DFT results

W4CrFePtCu in P4/nmm
functional: PET-OMat, harmonic, on a structure that the potential relaxed and DFT didn't
MLIP-predicted lowest ω_opt(Γ) (< 0 if imaginary): 18 1/cm
maximum phonon frequency at Γ from a machine-learned interatomic potential (no NAC): 246 1/cm
lowest vibrational wavenumber among modes that double the unit cell (machine-learned force field, negative when imaginary): -65 1/cm
largest imaginary phonon frequency from a machine-learning potential (given as negative, 0 if none): -65 1/cm
maximum phonon frequency (machine-learning potential): 259 1/cm

NiPd7 in Fm-3m, cubic
functional: r2SCAN
elastic shear modulus: 62 GPa
Young's modulus: 167 GPa

AuBiKRb in Pbcm, orthorhombic
functional: r²SCAN+rVV10
V/N: 36.3 Å³ per atom

WNi3 in I4/mmm
functional: r2SCAN
V/N: 11.6 Å³ per atom

TiAuZnSb in Cm
functional: r²SCAN+rVV10
V/N: 19.0 Å³ per atom

Cu2NiO8V2 in C2/m, monoclinic
functional: r²SCAN+U
V/N: 11.0 Å³ per atom

O4PtTi in Cmmm, orthorhombic
functional: r²SCANh
computed smallest direct band-gap energy E_g,dir: 0.98 eV
computed band gap with SOC: 1.10 eV
D_calc: 8.05 g/cm³
energy above the convex hull of competing phases: 10 meV/atom

Ca2O8V3 in C2/m, monoclinic
functional: r²SCAN+U
V/N: 12.0 Å³ per atom

Cu2O3Pb in Cmme, orthorhombic
functional: r2SCAN
E_f: -0.90 eV/atom

BRhSc in Pmma, orthorhombic
functional: r2SCAN
magnetic moment per atom: 0.00 μB/atom

O4Zn5 in Cm, monoclinic
functional: r2SCAN
E_f: -1.43 eV/atom

chalcopyrite As2MgSi in I-42d, tetragonal
functional: r2SCAN
V/N: 23.4 Å³ per atom

GaHf2V3 in P6_3/mmc, hexagonal
functional: r2SCAN
remark: the magnetic order is undecided
μ_0M: 0.10 T
spin polarization ratio at the Fermi energy (absolute value): 27 %
magnetic energy difference ΔE = E_other − E_FM (lowest-energy other order): -23 meV per magnetic atom

Co2Fe3Rh3 in R-3m, rhombohedral
functional: r2SCAN
V/N: 12.8 Å³ per atom

AuKO2 in Cmce, orthorhombic
functional: r2SCAN
E_f: -0.92 eV/atom

Fe3GeNb4 in Im-3m, cubic
functional: r2SCAN
V/N: 15.2 Å³ per atom